{"formula": "Ge4Se3S", "sg": "P-1", "case": "Ta on Ge's site, an ordered alloy, on the 2i site with 1 S + 2 Se neighbours at a mean 2.53 Å, with the pure elements as reservoirs", "xc": "HSE06", "remark": "a hybrid suits this metal reservoir poorly; not checked against measurements", "defect formation energy ΔHD,q (q = -1, EF = EV) [eV]": 1.73, "defect formation energy ΔHD,q (q = -2, EF = EV) [eV]": 3.13}
{"formula": "PbZrO3", "sg": "Pbam, no. 55", "case": "substitutional Mo impurity at the Zr site, in the growth that favours it most, with chemical potentials relative to the elements of -1.9 eV for Mo and -6.26 eV for Zr", "xc": "r²SCAN with HSE06 band edges", "remark": "not checked against measurements", "defect formation energy ΔHD,q (q = -4, EF = EV) [eV]": 15.01, "midgap formation energy [eV]": 0.10}
{"formula": "Ge4SeS3", "sg": "P-1, no. 2", "case": "Ni interstitial defect, an ordered alloy, in the growth that favours it most, with chemical potentials relative to the elements of -0.74 eV for Ni", "xc": "r²SCAN+rVV10 with HSE06 band edges", "remark": "a lower state may be missing; not converged with the cell's size; not checked against measurements", "defect formation energy ΔHD,q (q = +3, EF = EV) [eV]": 0.77}
{"formula": "CaF2", "sg": "Fm-3m", "case": "interstitial Co, in the growth that favours it most, with chemical potentials relative to the elements of 0 eV for Co", "xc": "r²SCAN with HSE06 band edges", "remark": "a lower state may be missing; the defect may not keep this charge in a larger cell; an unsure finite-size correction; not checked against measurements", "defect formation energy ΔHD,q (q = +4, EF = EV) [eV]": -6.25}
{"formula": "Zn4SeS3", "sg": "P-43m, no. 215", "case": "substitutional Te impurity at the Se site, an ordered alloy, in the growth that favours it most, with chemical potentials relative to the elements of 0 eV for Te and -0.56 eV for Se", "xc": "r²SCAN with HSE06 band edges", "remark": "not checked against measurements", "defect formation energy ΔHD,q (q = +2, EF = EV) [eV]": 0.85, "defect formation energy ΔHD,q (q = 0, EF = EV) [eV]": 0.40, "defect formation energy ΔHD,q (q = -1, EF = EV) [eV]": 4.39, "midgap formation energy [eV]": 0.40}
{"formula": "antimonselite (Sb2Se3)", "case": "Ta interstitial defect, in the growth that favours it most, with chemical potentials relative to the elements of -1.85 eV for Ta", "xc": "r²SCAN+rVV10 with HSE06 band edges", "remark": "a lower state may be missing; not checked against measurements", "defect formation energy ΔHD,q (q = +4, EF = EV) [eV]": -0.81, "defect formation energy ΔHD,q (q = +3, EF = EV) [eV]": 0.23, "defect formation energy ΔHD,q (q = 0, EF = EV) [eV]": 2.89, "defect formation energy ΔHD,q (q = -1, EF = EV) [eV]": 3.69}
{"formula": "zircon (ZrSiO4)", "case": "substitutional Li impurity at the Zr site, in the growth that favours it most, with chemical potentials relative to the elements of -3.11 eV for Li and -9.26 eV for Zr", "xc": "r²SCAN with HSE06 band edges", "remark": "an unsure finite-size correction; not checked against measurements", "defect formation energy ΔHD,q (q = -3, EF = EV) [eV]": 11.73}
{"formula": "GaAl3P4", "sg": "P-43m, no. 215", "case": "substitutional Si impurity at the P site, an ordered alloy, in the growth that favours it most, with chemical potentials relative to the elements of 0 eV for Si and -1.05 eV for P", "xc": "r²SCAN with HSE06 band edges", "remark": "the defect may not keep this charge in a larger cell; not checked against measurements", "defect formation energy ΔHD,q (q = +2, EF = EV) [eV]": 1.88}
{"formula": "rhombohedral Bi2Te3", "case": "substitutional Re impurity at the Bi site, in the growth that favours it most, with chemical potentials relative to the elements of 0 eV for Re and -0.3 eV for Bi", "xc": "r²SCAN+rVV10 with HSE06 band edges", "remark": "not checked against measurements", "defect formation energy ΔHD,q (q = +1, EF = EV) [eV]": 1.52, "defect formation energy ΔHD,q (q = 0, EF = EV) [eV]": 2.22, "defect formation energy ΔHD,q (q = -1, EF = EV) [eV]": 3.13, "defect formation energy ΔHD,q (q = -2, EF = EV) [eV]": 4.17, "midgap formation energy [eV]": 1.94}
{"formula": "InAlP2", "sg": "P-4m2, no. 115", "case": "substitutional Ni impurity at the In site, in the growth that favours it most, with chemical potentials relative to the elements of -0.66 eV for Ni and -0.45 eV for In", "xc": "r²SCAN with HSE06 band edges", "remark": "the defect may not keep this charge in a larger cell; not checked against measurements", "defect formation energy ΔHD,q (q = +2, EF = EV) [eV]": 2.14}
{"formula": "Al4Sb3As", "sg": "P-43m, no. 215", "case": "Cu interstitial defect, an ordered alloy, in the growth that favours it most, with chemical potentials relative to the elements of -0.11 eV for Cu", "xc": "r²SCAN+rVV10 with HSE06 band edges", "remark": "a lower state may be missing; not checked against measurements", "defect formation energy ΔHD,q (q = +1, EF = EV) [eV]": 0.56, "defect formation energy ΔHD,q (q = 0, EF = EV) [eV]": 1.86, "defect formation energy ΔHD,q (q = -1, EF = EV) [eV]": 3.42, "midgap formation energy [eV]": 1.27}
{"formula": "Bi3SbTe6", "sg": "R-3m, no. 166", "case": "substitutional S impurity at the Te site, an ordered alloy, on the 6c site with 3 Bi neighbours at a mean 3.07 Å, in the growth that favours it most, with chemical potentials relative to the elements of -0.35 eV for S and 0 eV for Te", "xc": "r²SCAN+rVV10 with HSE06 band edges", "remark": "not checked against measurements", "defect formation energy ΔHD,q (q = 0, EF = EV) [eV]": 0.34, "midgap formation energy [eV]": 0.34}
{"formula": "HfSiO4", "sg": "I41/amd, no. 141", "case": "substitutional Gd impurity at the Hf site, in the growth that favours it most, with chemical potentials relative to the elements of -8.08 eV for Gd and -9.21 eV for Hf", "xc": "r²SCAN with HSE06 band edges + a polaron self-interaction correction", "remark": "the guest's 4f shell is frozen; not checked against measurements", "defect formation energy ΔHD,q (q = 0, EF = EV) [eV]": 2.38}
{"formula": "Si2CN4", "sg": "Aea2, no. 41", "case": "substitutional Bi impurity at the Si site, with chemical potentials relative to the elements of 0 eV for Bi and -2.98 eV for Si", "xc": "r²SCAN with HSE06 band edges", "remark": "the host itself is unstable; the chemical potentials are unsure; not converged with the cell's size; not checked against measurements", "defect formation energy ΔHD,q (q = +1, EF = EV) [eV]": 2.89, "defect formation energy ΔHD,q (q = -1, EF = EV) [eV]": 4.93, "defect formation energy ΔHD,q (q = -2, EF = EV) [eV]": 10.05, "midgap formation energy [eV]": 2.05}